First-principles data

compound & symmetry & case & method & remark & result \\
\hline
Sc$_3$C$_2$ & P-3m1 & - & OFR2 & - & calculated band gap 0.0 eV \\
IrAlO4 & I41md & - & r2SCAN+rVV10 & - & reflectance at 589 nm 28.69 %; refractive index at 589 nm 2.252; extinction coefficient at 589 nm 1.434; refractive index at 193 nm 2.436; extinction coefficient at 193 nm 0.993 \\
U$_2$N$_2$S & P-3m1 & - & HSE03 & - & magnetic moment 0.8 μB per atom \\
Mo$_2$TiSiC$_4$ & P3m1 & - & r²SCAN & - & density of states within about 0.2 eV of the Fermi level 0.512 states/eV per atom; shear modulus (Hill average) 62.00 GPa; Young's modulus (Hill average) 169.4 GPa; elastic constant C11 304.8 GPa; elastic constant C12 152.3 GPa; elastic constant C13 160.1 GPa \\
MgSn2As2 & R-3m & - & GGA-PBEsol & - & formation energy -0.2 eV per atom \\
CsK$_2$F$_3$ & P-3m1 & - & HSE & - & bulk modulus 26 GPa \\
TaRu$_5$CoAl$_5$ & I-4m2 & - & r²SCAN & - & formation energy -0.7 eV per atom \\
ordered Sn$_{0.5}$Ge$_{0.5}$Sc$_2$S$_4$ & R3m & - & r²SCAN & - & calculated band gap 1.0 eV \\
NaCdI3 & R-3 & +1% biaxial strain in the (0001) plane & GGA-PBEsol & - & electron effective mass 0.25 electron masses \\
C$_{14}$H$_{10}$Sb$_4$ & P-1 & - & LDA & doubtful: it includes the strain energy of another functional's geometry & formation energy 0.2 eV per atom \\
Ag$_2$MnGaSe$_4$ & C2 & - & GGA-PBEsol & - & volume 24 Å³ per atom \\
NiAg & Pmma & - & EAM (force field) & - & shear modulus (Hill average) 30.39 GPa; Young's modulus (Hill average) 84.30 GPa; Poisson's ratio (Hill average) 0.387; longitudinal speed of sound in a polycrystal 4.167 km/s; transverse speed of sound in a polycrystal 1.788 km/s; elastic Debye temperature 246.4 K \\